Calculated properties

crystal, symmetry, method, remark, enthalpy of mixing ΔH_mix from the Cm end members Hf3Ti2S5Se5 and Mo3Ti2S5Se5 [meV atom⁻¹]
HfMo2Ti2S5Se5, Cm, HSE06, doubtful: it includes the strain energy of another functional's geometry, 59.95